DFT results

r²SCAN+rVV10 gives HfCl4 adsorbed on a full inhibitor layer of 1,2-ethanedithiol (bound by ethanedithiol + OH* → C2H5S2* + H2O; 3.3 per nm²) on a-HfO2 slab with 6.7 surface OH per nm² (supercell area of 1.19 nm²) (remark: not checked against measurements; one patch of a glass that a learned potential made) an adsorption energy of the intact molecule, negative when bound of -1.14 eV.